When the In1 Mo1 O4(0001) surface (P-3m1, #164) (a half layer of In termination above O, from the bulk band edges) is calculated with r2SCAN+U, the E_vac − E_CBM is 3.75 eV.
When the Ni3 O16 P4 Sn1(10-1) surface (Pm, #6) (a half layer of O termination above 2 O and O, from the bulk band edges) is calculated with DFT-r2SCAN, the E_vac − E_CBM is 6.45 eV.
We ran r2SCAN+rVV10 on the r-boron monosulfide(0001) surface (S termination above B, from the bulk band edges) and found that its E_vac − E_CBM is 3.01 eV.
When the Ge1 Hf1 O6 Sr2(110) surface (P4/mmm, #123) (a half layer of O termination above Sr2HfGeO2, from the bulk band edges) is calculated with DFT-HSE06, the E_vac − E_CBM is 3.41 eV.
We ran DFT-r2SCAN on the Mo2 O8 Pr1 Tl1(112) surface (P4/nnc, #126) (O termination above O and O, from the bulk band edges) (remark: 4f levels left out) and found that its E_vac − E_CBM is 3.34 eV.
When the In1 K1 Te2(110) surface (I4/mcm, #140) (a half layer of K termination above Te, from the bulk band edges) is calculated with r2SCAN+rVV10, the E_vac − E_CBM is 2.27 eV.
When the Hf2 N2 O1(100) surface (I4/mmm, #139) (Hf2 N2 O1 termination above Hf2 N2 O1, from the bulk band edges) is calculated with DFT-HSE06, the E_vac − E_CBM is 2.43 eV.
When the (10-14) surface of dolomite CaMg(CO3)2 (R-3) (ending in O over O and CaMgC2O2, from the bulk band edges) is calculated with DFT-r2SCAN, the E_vac − E_CBM is 1.12 eV.
We ran DFT-r2SCAN on the Be1 Cd1 P4 Si2(001) surface (I-4, #82) (a half layer of CdSi termination above 2 P, from the bulk band edges) and found that its E_vac − E_CBM is 3.19 eV.
We ran r2SCAN+rVV10 on the (0001) surface of InGeSe (R-3m) (ending in Se over In, from the bulk band edges) and found that its E_vac − E_CBM is 4.83 eV.
We ran DFT-r2SCAN on the double perovskite Sr2TmSbO6(10-1) surface (O termination above O and O, from the bulk band edges) (remark: 4f levels left out) and found that its E_vac − E_CBM is 1.78 eV.
We ran DFT-r2SCAN on a (100) slab of sodium yttrium borohydride (NaY(BH4)4) (C222_1, #20) (a half layer of H termination above 2 H (out of B2H2), 2 B (out of B2H2), 2 H, a half layer of H and 2 H, from the bulk band edges) and found that its E_vac − E_CBM is 2.96 eV.